DFT results

crystal; symmetry; functional; mean atomic volume [Å³/atom]
MoSeS; P-3m1; r2SCAN+D4; 19.6